DFT results

Ca2Ni6GaC (R-3m, No. 166)
functional: r2SCAN
volumetric mass density: 6.073 g/cm3
average distance from each atom to its closest neighbor: 2.134 angstrom
cell parameter a: 5.275 angstrom
lattice constant c: 17.50 angstrom
mean Ga-site bond distance (CN = 6): 2.423 angstrom